DFT results

A film with its surfaces parallel to the (110) planes of GaMg4Ba5 (about 9 Å thick ({110} on the underlying cubic axes), with Al for the outermost Ga) was studied in GGA-PBEsol, where its work function equals 2.65 eV.